r²SCAN run on CdGeO3 in C2/c finished: Debye mean of the sound speeds = 2.90 km/s, highest sound speed in any direction = 6.18 km/s, lowest sound speed in any direction = 2.13 km/s, acoustic impedance of a polycrystal = 31.0 MRayl, least lattice thermal conductivity at 300 K by Cahill's model = 0.93 W/(m K)
evGW0 run on Ag2HgGeSeS3 in Cm, #8 finished: calculated band gap = 1.21 eV
r²SCAN run on half-Heusler FeTiTe finished: mean linear thermal expansion at 300 K in the full quasi-harmonic approximation by r2SCAN = 8.5 10⁻⁶/K, share of the positive part of the expansion at 300 K that modes with a negative Grüneisen parameter cancel, by r2SCAN = 0.00 %
r²SCAN run on TiCuIn in Cmcm, #63 finished: bulk modulus = 110 GPa
r²SCAN run on SrBiFeTiO6 in R3, (01-12) surface finished: surface energy = 1.03 J/m²
r²SCAN, from the Fermi surface run on NbMo3 in Immm, #71 finished: mean plasma frequency = 7.46 eV
r²SCAN run on SrCa3O4 in Pm-3m finished: density = 3.83 g/cm³, energy above competing phases = 45 meV/atom, cohesive energy = 5.54 eV/atom
r²SCAN run on HfTi5N5 in Cm finished: density = 6.85 g/cm³, energy above competing phases = 20 meV/atom, cohesive energy = 6.71 eV/atom, states at Fermi level = 0.44 per eV per atom
r²SCAN run on Mg3Ga2S6 in R3, #146 finished: lattice thermal conductivity along a at 300 K by the Boltzmann equation in r2SCAN = 6.22 W/(m K), lattice thermal conductivity along b at 300 K by the Boltzmann equation in r2SCAN = 6.22 W/(m K), lattice thermal conductivity along c at 300 K by the Boltzmann equation in r2SCAN = 6.15 W/(m K), free path beyond which half of the heat is carried at 300 K by the Boltzmann equation in r2SCAN = 85.1 nm, mean lattice thermal conductivity with one isotope of each element at 300 K by the Boltzmann equation in r2SCAN = 6.25 W/(m K), share of the heat-carrying phonons' scattering that is by four-phonon collisions at 300 K by the Boltzmann equation in r2SCAN = 7.6 %
r²SCAN+U run on ScCrAsO6 in Cc finished: volume = 10.3 Å³ per atom
r²SCAN run on Li2EuSiSe4 in I-42m, #121 finished: bulk modulus = 39 GPa
r²SCAN run on LiMgBN2 in I-4m2 finished: formation energy = -1.08 eV per atom
PBE0 run on BaY2Si3O10 in P2_1/m, #11 finished: static dielectric constant = 10.0
derived from AMSET without the carriers' screening of phonons (r²SCAN's bands fitted to HSE06's, with spin-orbit coupling), and from the phonons' Boltzmann equation (r²SCAN+rVV10) run on hexagonal CdS finished: peak figure of merit with holes at 600 K for the lattice scaled from 300 K = 0.16
ensemble Monte Carlo (on r²SCAN's valleys corrected by HSE06) run on SnS2 in R-3m finished: maximum drift velocity of electrons = 0.859 10⁷ cm/s, field at which electrons reach 90% of their maximum velocity = 270 kV/cm, electron mobility along the field by Monte Carlo = 51 cm²/(V s), mean energy of electrons at 100 kV/cm = 0.047 eV, mean velocity of electrons over their first 50 nm at 100 kV/cm = 0.41 10⁷ cm/s, drift velocity of electrons at 100 kV/cm = 0.42 10⁷ cm/s
Boltzmann equation in r²SCAN+rVV10 run on ordered GeSe0.5S0.5 in P2_1/m, #11 finished: share of the lattice thermal conductivity that is tunnelling between modes at 300 K by the Boltzmann equation in r2SCAN = 2.00 %, ratio of the best direction's lattice thermal conductivity to the worst's at 300 K by the Boltzmann equation in r2SCAN = 6.77, lattice thermal conductivity in its worst direction at 300 K by the Boltzmann equation in r2SCAN = 1.23 W/(m K), mean width of the phonons, as a share of their frequency, at 300 K by the Boltzmann equation in r2SCAN = 1.30 %, mean lattice thermal conductivity at 300 K by the Boltzmann equation in r2SCAN = 4.24 W/(m K)
r²SCAN run on BaTi6O13 in P-1, #2, (11-2) face finished: surface energy = 0.79 J/m²
r²SCAN run on Ba2In2Sb3 in C2/m, #12 finished: shear modulus = 13 GPa, Young's modulus = 34 GPa
r²SCAN run on YSc2N3 in Immm, #71 finished: formation energy = -2.04 eV per atom
r²SCAN run on Y5Sn4 in Cmce, #64 finished: volume = 28.7 Å³ per atom
G0W0@r²SCAN run on V3N2 in R-3c, #167 finished: lifetime of electrons at 2 eV by G0W0 = 3.0 fs, inelastic mean free path of electrons at 2 eV by G0W0 = 0.6 nm, inelastic mean free path of electrons at 5 eV by G0W0 = 0.2 nm, lifetime of holes at 2 eV by G0W0 = 5.0 fs, inelastic mean free path of holes at 2 eV by G0W0 = 1.18 nm
r²SCAN run on ZrCuSiAs-type LaMnAsO, (102) face finished: ionization potential = 3.59 eV
r²SCAN run on Sr2Ru3O8 in C2/m, #12 finished: density = 5.60 g/cm³, energy above competing phases = 39 meV/atom, cohesive energy = 5.29 eV/atom
r²SCAN run on BeO in P42/mnm finished: shear modulus = 140 GPa, Young's modulus = 344 GPa [observed: BeO (P63mc): shear modulus 165 GPa (polycrystal, 293 K), Young's modulus 380 GPa (ceramic, 298 K)]